Calculated properties

Crystal; Case; Theory; Remark; Initial-state contribution to the O 1s binding energy shift from the average over O atoms in the defect-free film [eV]; Initial-state contribution to the O 1s binding energy shift, referenced to the same atom with no defect present [eV]
amorphous InGaZnO4 of low density (5.24 g/cm³); "O atom (bonded to 1 Ga and 3 Zn; 3.22 Å from the defect) at an O vacancy (charge +2; the missing O was bonded to 1 Ga and 3 Zn; nearest metals Zn at 1.8 Å, Ga at 2.0 Å, Zn at 2.8 Å, Zn at 2.8 Å and In at 3.5 Å)"; r2SCAN; "not checked against measurements; a learned potential made the glass; includes a lasting rearrangement of the glass; without the cell's charged background, about 0.2 eV higher per unit of positive charge; with the core hole its sign may differ"; 0.35; 0.34